Computed values

Within rev-vdW-DF2, the reaction Ir(MeCp)(cod)* → Ir(cyclo[C(CH2)CHCHCHCH])(cod)* + H* on Ir(211) precovered with 1.1 (MeCp) per nm² (1.82 nm² cell, cod: 1,5-cyclooctadiene) is found to have a transition-state C–H bond length for the bond being broken of 1.44 Å, a TS imaginary mode frequency with a frozen slab (absolute value) of 766 1/cm, a q_Bader(ads) at the TS of -0.36 e and a change in forward activation energy on including zero-point energy of -0.16 eV.
Within rev-vdW-DF2, CH2CCH* → CHCCH* + H* on Rh(100) is found to have a transition-state C–H bond length for the bond being broken of 1.43 Å, a TS imaginary mode frequency with a frozen slab (absolute value) of 698 1/cm, a q_Bader(ads) at the TS of -0.38 e and a change in forward activation energy on including zero-point energy of -0.18 eV.
the elementary step CH2NH2* → CHNH2* + H* at the Al/Ru-terminated (110) surface of RuAl was studied in rev-vdW-DF2, where its transition-state C–H bond length for the bond being broken equals 1.51 Å, its TS imaginary mode frequency with a frozen slab (absolute value) equals 789 1/cm, its q_Bader(ads) at the TS equals -0.35 e and its change in forward activation energy on including zero-point energy equals -0.15 eV.
the elementary step CH3CH(CH3)CH3* → CH3CH(CH2)CH3* + H* on the Al/Cu-terminated η2-CuAl(001) surface, with cell axes ordered b < c < a was studied in rev-vdW-DF2, where its transition-state C–H bond length for the bond being broken equals 1.59 Å, its TS imaginary mode frequency with a frozen slab (absolute value) equals 1220 1/cm, its q_Bader(ads) at the TS equals -0.59 e and its change in forward activation energy on including zero-point energy equals -0.17 eV.
Within rev-vdW-DF2, the dissociation of adsorbed CH3OH into adsorbed CH2OH and H on Cl-precovered Ru(0001) (5.9 Cl atoms per nm²) (lateral cell area: 1.02 nm²) is found to have a transition-state C–H bond length for the bond being broken of 1.56 Å, a TS imaginary mode frequency with a frozen slab (absolute value) of 949 1/cm, a q_Bader(ads) at the TS of -0.07 e and a change in forward activation energy on including zero-point energy of -0.18 eV.
the reaction Cu(Me-amd)* → Cu(CH3NC(CH3)NCH2)* + H* on Al-terminated θ-CuAl2(001) precovered with 16.4 H per nm² (1.46 nm² cell, Me-amd: N,N'-dimethylacetamidinate) was studied in rev-vdW-DF2 (remark: the barrier may be too high, as the path starts above the reactants' lowest state; the surface itself rearranges; the layer rearranges into a higher form than its reference, and a lower one may exist; the search may have missed a lower arrangement of the layer; may include a further rebuilding of the surface), where its transition-state C–H bond length for the bond being broken equals 1.58 Å, its TS imaginary mode frequency with a frozen slab (absolute value) equals 726 1/cm, its q_Bader(ads) at the TS equals -2.82 e and its change in forward activation energy on including zero-point energy equals -0.20 eV.
Within rev-vdW-DF2, the reaction CH3OH* → CH2OH* + H* on Mo(110) precovered with 2.3 (EtCp) per nm² (1.75 nm² cell) is found to have a transition-state C–H bond length for the bond being broken of 1.45 Å, a TS imaginary mode frequency with a frozen slab (absolute value) of 1080 1/cm, a q_Bader(ads) at the TS of -0.45 e and a change in forward activation energy on including zero-point energy of -0.18 eV.
Within rev-vdW-DF2, the reaction Co(iPr-dad)2* → Co(CH3CH(CH3)NCHCNCH(CH3)CH3)(iPr-dad)* + H* on Si-terminated CoSi2(111) precovered with 5.4 Cl per nm² (1.49 nm² cell, iPr-dad: 1,4-diisopropyl-1,4-diazabutadiene) (remark: the barrier may be too high, as the path starts above the reactants' lowest state) is found to have a transition-state C–H bond length for the bond being broken of 1.47 Å, a TS imaginary mode frequency with a frozen slab (absolute value) of 887 1/cm, a q_Bader(ads) at the TS of -0.09 e and a change in forward activation energy on including zero-point energy of -0.21 eV.